Compound	Symmetry	Case	Theory	Result
MnAuO3	P21/m	at 300 K	r2SCAN+U	50% quantile of the κ$_{L}$-weighted phonon frequency distribution 63 cm^-1; 90% quantile of the κ$_{L}$-weighted phonon frequency distribution 194 cm^-1
La$_{2}$AgP$_{2}$O	C2/m, #12	-	r2SCAN	r.m.s. amplitude of vibration of phosphorus parallel to the a axis at 298 K 0.110 Å; r.m.s. amplitude of vibration of phosphorus parallel to the b axis at 298 K 0.091 Å; rms displacement of P along c at 298 K 0.089 Å; r.m.s. amplitude of vibration of oxygen parallel to the a axis at 298 K 0.092 Å; r.m.s. amplitude of vibration of oxygen parallel to the b axis at 298 K 0.084 Å; rms displacement of O along c at 298 K 0.088 Å
1T-VS$_{2}$	-	-	r2SCAN+rVV10	frequency-pressure slope of the highest phonon mode 5.2 cm-1/GPa; mode Grüneisen parameter of the highest-frequency phonon 0.47; lowest mode Grüneisen constant from 50 cm-1 upwards 0.47; volumetric elastic modulus 35 GPa
chalcopyrite CuInS$_{2}$	-	free carriers (electrons)	HSE06+SOC	absolute Seebeck coefficient S(T = 600 K) at doping level N = 1e+18 cm⁻³ -343 uV/K; absolute Seebeck coefficient S(T = 600 K) at doping level N = 1e+19 cm⁻³ -163 uV/K; absolute Seebeck coefficient S(T = 600 K) at doping level N = 1e+20 cm⁻³ -53 uV/K
PdAlCr4S8	I-4m2	at 300 K	r2SCAN	50% quantile of the κ$_{L}$-weighted phonon frequency distribution 53 cm^-1; 90% quantile of the κ$_{L}$-weighted phonon frequency distribution 147 cm^-1
Co$_{3}$MnO$_{8}$	R-3m, #166	-	r2SCAN+U+rVV10	isochoric specific heat capacity (298 K) 0.561 J/(g K)
Ca$_{2}$V$_{3}$O$_{8}$	P6$_{3}$, #173	-	r2SCAN+U and HSE06	max. thickness-shear k² 7.3 %; highest e$_{31}$,f under substrate clamping 1.63 C m⁻²; maximum energy harvesting figure of merit 6.0 GPa
PdCrGeO$_{6}$	P4$_{2}$nm, #102	-	r2SCAN and PBEsol+U	static ε$_{r}$ 25.3